crystal, case, functional, result
"F-Si(100) surface (2×1, 1 F on each dimer atom)", "etch step (*Si)2(*SiF)SiF + CF2(g) → (*Si)2SiF-CF2-*SiF (CF2 inserting into the Si-Si dimer bond), 1.18 nm² cell", r2SCAN+rVV10, length of the new Si-C bond in the product (shorter of two) 1.94 Å; length of the new Si-C bond in the product (longer of two) 1.94 Å
"bilayer-stepped 4H-SiC(000-1), otherwise H-saturated", "reaction SiH4(g) → SiH3* + H* (dissociative adsorption; SiH3 goes to the C atom and H to the Si atom) at an atom of a step's edge and a top atom bonded to it (bare Si and bare C), 2.62 nm² cell", r2SCAN+rVV10, interatomic distance of the newly created Si-C bond in the reaction product 1.86 Å; interatomic distance of the newly created H-Si bond in the reaction product 1.50 Å